DFT results

Task: estimate the DFT (r2SCAN) result for ScRhH<sub>6</sub> [R-3m].
Answer: heat of formation -0.3 eV atom⁻¹

Task: estimate the MS-PBEl result for WPt [P4/nmm].
Answer: heat of formation -0.2 eV atom⁻¹

Task: estimate the MS-PBEl result for HfTiGe [I4/mmm].
Answer: heat of formation -0.7 eV atom⁻¹

Task: estimate the DFT (LDA) result for Zr<sub>2</sub>AgGa [Pmm2].
Answer: heat of formation -0.4 eV atom⁻¹

Q: What does rSCAN give for HfIrAuIn [F-43m]?
A: The heat of formation is -0.5 eV atom⁻¹.

Q: What does mBEEF give for NaGaSi [P6<sub>3</sub>/mmc]?
A: The heat of formation is -0.1 eV atom⁻¹.

Q: What does DFT (LDA) give for Ti<sub>2</sub>ZnIn [P4/mmm]?
A: The heat of formation is -0.2 eV atom⁻¹.

Q: What does DFT (r2SCAN) give for IrGa2 [P-62m]?
A: The heat of formation is -0.4 eV atom⁻¹.

Task: estimate the SevenNet-l3i5 (machine-learned potential) result for MnSi2 [P4/mmm].
Answer: heat of formation -0.3 eV atom⁻¹

Q: What does hybrid DFT (HSE06) give for SrYGa [P4/nmm] (remark: doubtful: it includes the strain energy of another functional's geometry)?
A: The heat of formation is -0.4 eV atom⁻¹.

Task: estimate the DFT (LDA) result for BaSrCa<sub>2</sub>O<sub>2</sub>Se<sub>2</sub> [P3m1].
Answer: heat of formation -2.4 eV atom⁻¹

Task: estimate the DFT (r2SCAN) result for TiSi2S6 [P-31m].
Answer: heat of formation -0.8 eV atom⁻¹

Task: estimate the r²SCAN+rVV10+SOC result for Cd<sub>4</sub>Zn<sub>3</sub>S<sub>6</sub>Se [R3m] (remark: doubtful: it includes the strain energy of another functional's geometry).
Answer: heat of formation -0.9 eV atom⁻¹

Q: What does RPA@r²SCAN give for FeGe<sub>2</sub> [P4<sub>2</sub>/mnm]?
A: The heat of formation is 0.1 eV atom⁻¹.

Q: What does DFT (LDA) give for Cd<sub>2</sub>Zn<sub>4</sub>S<sub>2</sub>TeSe<sub>3</sub> [C2] (remark: doubtful: it includes the strain energy of another functional's geometry)?
A: The heat of formation is -0.6 eV atom⁻¹.

Task: estimate the MS0 result for KNa<sub>5</sub>H<sub>4</sub>F<sub>2</sub> [Cmmm].
Answer: heat of formation -1.1 eV atom⁻¹

Q: What does MACE-MPA-0 (machine-learned potential) give for Al<sub>4</sub>NP<sub>2</sub>As [Pm]?
A: The heat of formation is -0.6 eV atom⁻¹.

Task: estimate the MS2 result for InGa<sub>2</sub>PAs<sub>2</sub> [Cm] (remark: doubtful: it includes the strain energy of another functional's geometry).
Answer: heat of formation -0.3 eV atom⁻¹

Q: What does DFT (r2SCAN) give for InGa<sub>2</sub>AlSb<sub>2</sub>As<sub>2</sub> [Cm]?
A: The heat of formation is -0.3 eV atom⁻¹.

Task: estimate the DFT-PBEsol result for Mg<sub>2</sub>Cd<sub>2</sub>SeS<sub>3</sub> [P1].
Answer: heat of formation -0.9 eV atom⁻¹

Task: estimate the TM result for Ti<sub>2</sub>Zr<sub>4</sub>B<sub>3</sub>C [C2].
Answer: heat of formation -0.5 eV atom⁻¹

Q: What does DFT (r2SCAN) give for RuNi<sub>4</sub>Al<sub>5</sub> [P4/mmm]?
A: The heat of formation is -0.7 eV atom⁻¹.

Task: estimate the DFT (LDA) result for Ti<sub>3</sub>Ru<sub>4</sub>Pt [Pmmm] (remark: doubtful: it includes the strain energy of another functional's geometry).
Answer: heat of formation -0.5 eV atom⁻¹

Task: estimate the DFT (r2SCAN) result for Ba<sub>3</sub>NF<sub>3</sub> [P2<sub>1</sub>/m].
Answer: heat of formation -2.9 eV atom⁻¹

Q: What does DFT-PBEsol give for TiTaP [Pmmn]?
A: The heat of formation is -0.8 eV atom⁻¹.

Task: estimate the optB86b-vdW result for PdAgNiSn<sub>2</sub> [P3m1].
Answer: heat of formation -0.2 eV atom⁻¹

Task: estimate the r²SCAN+D3(BJ) result for TaTiHfNb<sub>3</sub>Si<sub>4</sub> [Pm].
Answer: heat of formation -0.8 eV atom⁻¹

Task: estimate the DFT (LDA) result for Cd2SiS4 [I-42m].
Answer: heat of formation -0.7 eV atom⁻¹

Q: What does PET-OMat-S (machine-learned potential) give for V3Cr5 [P4/mmm]?
A: The heat of formation is -0.1 eV atom⁻¹.

Q: What does WC give for RbKLi<sub>2</sub>Se<sub>2</sub> [P4mm]?
A: The heat of formation is -1.2 eV atom⁻¹.

Q: What does DFT-PBEsol give for VGaF<sub>6</sub> [R-3]?
A: The heat of formation is -2.7 eV atom⁻¹.

Task: estimate the SCAN+rVV10 result for PdCuSi<sub>2</sub> [P4/mmm] (remark: doubtful: it includes the strain energy of another functional's geometry).
Answer: heat of formation 0.0 eV atom⁻¹